Task: estimate the r²SCAN+rVV10 result for the ScCuOS (11-20) surface (R-3m, rhombohedral) (7.2 Å thick film).
Answer: calculated band gap 1.3 eV